Calculated properties

surface reaction cyclo[C(CH3)(SiCl3)CHCHCHCH]* → (MeCp)* + SiCl3* over Si-terminated ZrSi2(021), axis setting c < a < b | optB88-vdW//rev-vdW-DF2 (remark: the same calculation in rev-vdW-DF2 missed its lab check; further bonds break past the saddle) | activation energy from the adsorbed reactant 1.33 eV | apparent activation barrier, referenced to the gas-phase reactant 0.16 eV
reaction cyclo[CH2CH2CHCHCH]* → CpH* + H* on Mo/Si-terminated tetragonal MoSi2(110) | r2SCAN+rVV10//rev-vdW-DF2 (remark: the same calculation in rev-vdW-DF2 missed its lab check) | activation energy from the adsorbed reactant 0.46 eV
Ir(CH2CHCH2)3* dissociation to Ir(CH2CHCH2)2(CH2CHCH)* + H* at the (111) surface of iridium | r2SCAN+rVV10//rev-vdW-DF2 (remark: the same calculation in rev-vdW-DF2 missed its lab check) | activation energy from the adsorbed reactant 0.15 eV | apparent activation barrier, referenced to the gas-phase reactant -1.56 eV
the reaction AlCpCl2* → AlCl2* + (Cp)* on Al/Rh-terminated RhAl(110) | RPBE//rev-vdW-DF2 (remark: an adsorbate's ring lies on the surface, and has nearly left its metal) | activation energy from the adsorbed reactant 0.18 eV
reaction Ru(dmbd)(CO)3* → Ru(CH3C(CH2)C(CH2)CH2)(CO)3* + H* on Ru(10-15) precovered with 11.8 H per nm², 1.69 nm² cell, dmbd: 2,3-dimethylbutadiene | rev-vdW-DF2 (remark: this method missed its lab check on clean surfaces' barriers; an adsorbed state may be short-lived; it may split as it lands) | activation energy from the adsorbed reactant 1.53 eV
the reaction SiHCl3* → SiCl3* + H* on Co/Si-terminated CoSi(100) precovered with 1.9 (Cp) per nm², 1.56 nm² cell | optB88-vdW//rev-vdW-DF2 (remark: the same calculation in rev-vdW-DF2 missed its lab check on clean surfaces' barriers) | activation energy from the adsorbed reactant 0.55 eV
reaction SiN(C(CH3)(NCH(CH3)2))(CH(CH3)2)* → iPr-amd* + Si* on Co/Si-terminated CoSi2(110), iPr-amd: N,N'-diisopropylacetamidinate | r2SCAN+rVV10//rev-vdW-DF2 (remark: the same calculation in rev-vdW-DF2 missed its lab check) | activation energy from the adsorbed reactant 1.10 eV
Pt(111) surface reaction cyclo[CH2CH2CH2CHCHCH]* → 1,3-cyclohexadiene* + H*, chd: 1,3-cyclohexadiene | RPBE//rev-vdW-DF2 | activation energy from the adsorbed reactant 0.99 eV
reaction Mo((CH3)3CN)2(N(CH3)2)2* → Mo(CH3C(CH2)(CH3)N)((CH3)3CN)(N(CH3)2)2* + H* on Mo(321) precovered with 7.8 H per nm², lateral cell area: 1.67 nm² | optB88-vdW//rev-vdW-DF2 (remark: the same calculation in rev-vdW-DF2 missed its lab check on clean surfaces' barriers) | activation energy from the adsorbed reactant 0.65 eV | apparent activation barrier, referenced to the gas-phase reactant -3.41 eV | transition-state energy relative to that on the clean surface, both referenced to the gas phase 0.64 eV
Ta(CH3)3Cl2(ads) → Ta(CH2)(CH3)2Cl2(ads) + H(ads) on Al-terminated Al3Ta(110), CH3CH(CH2)CH3-precovered at 3.6 nm⁻², lateral cell area: 1.4 nm² | optB88-vdW//rev-vdW-DF2 (remark: the same calculation in rev-vdW-DF2 missed its lab check on clean surfaces' barriers; the layer rearranges into a higher form than its reference, and a lower one may exist) | activation energy from the adsorbed reactant 1.65 eV | apparent activation barrier, referenced to the gas-phase reactant 0.96 eV
reaction AlH2(hfac)* → AlH(hfac)* + H* on Cu(111), hfac: hexafluoroacetylacetonate | optB88-vdW//rev-vdW-DF2 (remark: the same calculation in rev-vdW-DF2 missed its lab check; a bond is so stretched that an adsorbate may be little more than its pieces; the saddle is mainly another motion than the bond's breaking) | activation energy from the adsorbed reactant 0.02 eV
the reaction Ru(C6H6)(chd)* → Ru(cyclo[CCHCHCHCHCH])(chd)* + H* on Al-terminated RuAl(100) precovered with 1.9 CH3CH(CH2)CH3 per nm², 1.61 nm² cell, chd: 1,3-cyclohexadiene | r2SCAN+rVV10//rev-vdW-DF2 (remark: the same calculation in rev-vdW-DF2 missed its lab check on clean surfaces' barriers; the barrier may be too low, as DFT didn't follow the whole path) | activation energy from the adsorbed reactant 0.56 eV